First-principles data

We ran r2SCAN+rVV10 on a single W adatom at a B step (with a triangular microfacet) of Os(0001) and found that its distance to the nearest Os atom (at the step's foot) is 2.44 Å, its Bader charge (at the step's foot) is 0.65 e and its magnitude of its Hirshfeld spin moment (at the step's foot) is 0.00 μB.